First-principles data

an isolated pair of neutral Ru and Bi atoms, lowest electronic state found, head-on collision, by centre-of-mass energy | scalar-relativistic PBE0 (remark: not checked against measurements; lacks spin-orbit coupling, which matters here) | closest-approach distance at 1 eV 2.034 Å | closest-approach distance at 3 eV 1.939 Å | closest-approach distance at 10 eV 1.766 Å | closest-approach distance at 30 eV 1.546 Å | closest-approach distance at 100 eV 1.269 Å
pair of neutral H and Se atoms in vacuum, lowest electronic state found, head-on collision, vs. center-of-mass energy | scalar-relativistic LDA (remark: not checked against measurements) | closest-approach distance at 1000 eV 0.1685 Å | closest-approach distance at 3000 eV 0.0873 Å
pair of neutral Zr and Au atoms in vacuum, lowest electronic state found, head-on collision, vs. center-of-mass energy | scalar-relativistic Hartree-Fock (remark: not checked against measurements) | closest-approach distance at 1 eV 2.124 Å | closest-approach distance at 3 eV 2.001 Å | closest-approach distance at 10 eV 1.753 Å | closest-approach distance at 30 eV 1.487 Å | closest-approach distance at 100 eV 1.205 Å | closest-approach distance at 300 eV 0.967 Å
pair of neutral La and Tl atoms in vacuum, lowest electronic state found, head-on collision, vs. center-of-mass energy | scalar-relativistic CCSD(T) (remark: not checked against measurements) | closest-approach distance at 300 eV 1.050 Å | closest-approach distance at 3000 eV 0.581 Å
pair of neutral Re and Pb atoms in vacuum, lowest electronic state found, head-on collision, vs. center-of-mass energy | scalar-relativistic MP2 (remark: not checked against measurements) | closest-approach distance at 300 eV 1.040 Å
pair of neutral Mg and Cr atoms in vacuum, lowest electronic state found, head-on collision, vs. center-of-mass energy | scalar-relativistic ωB97M-V (remark: not checked against measurements) | closest-approach distance at 1 eV 2.118 Å | closest-approach distance at 3 eV 1.849 Å | closest-approach distance at 10 eV 1.491 Å | closest-approach distance at 30 eV 1.182 Å | closest-approach distance at 100 eV 0.897 Å | closest-approach distance at 300 eV 0.634 Å
pair of neutral H and C atoms in vacuum, lowest electronic state found, head-on collision, vs. center-of-mass energy | scalar-relativistic LDA (remark: not checked against measurements) | closest-approach distance at 1 eV 0.738 Å | closest-approach distance at 3 eV 0.693 Å | closest-approach distance at 10 eV 0.592 Å | closest-approach distance at 30 eV 0.4546 Å | closest-approach distance at 100 eV 0.2839 Å | closest-approach distance at 300 eV 0.1494 Å
neutral B atom interacting with a second neutral B atom in vacuum, lowest electronic state found, head-on collision, vs. center-of-mass energy | scalar-relativistic Hartree-Fock (remark: not checked against measurements) | closest-approach distance at 1 eV 1.155 Å | closest-approach distance at 3 eV 1.098 Å | closest-approach distance at 10 eV 0.970 Å | closest-approach distance at 30 eV 0.747 Å | closest-approach distance at 100 eV 0.4712 Å | closest-approach distance at 300 eV 0.3003 Å
pair of neutral P and Tc atoms in vacuum, lowest electronic state found, head-on collision, vs. center-of-mass energy | scalar-relativistic PBE0 (remark: not checked against measurements) | closest-approach distance at 1000 eV 0.531 Å | closest-approach distance at 3000 eV 0.3611 Å
pair of neutral Fe and W atoms in vacuum, lowest electronic state found, head-on collision, vs. center-of-mass energy | scalar-relativistic r²SCAN (remark: not checked against measurements; lacks spin-orbit coupling, which matters here) | closest-approach distance at 1 eV 1.623 Å | closest-approach distance at 3 eV 1.546 Å | closest-approach distance at 10 eV 1.412 Å | closest-approach distance at 30 eV 1.249 Å | closest-approach distance at 100 eV 1.039 Å
an isolated pair of neutral H and O atoms, lowest electronic state found, head-on collision, by centre-of-mass energy | scalar-relativistic MP2 (remark: not checked against measurements) | closest-approach distance at 1000 eV 0.0765 Å
pair of neutral Ag and Hf atoms in vacuum, lowest electronic state found, head-on collision, vs. center-of-mass energy | scalar-relativistic r²SCAN (remark: not checked against measurements; lacks spin-orbit coupling, which matters here) | closest-approach distance at 1 eV 2.035 Å | closest-approach distance at 3 eV 1.907 Å | closest-approach distance at 10 eV 1.689 Å | closest-approach distance at 30 eV 1.453 Å | closest-approach distance at 100 eV 1.186 Å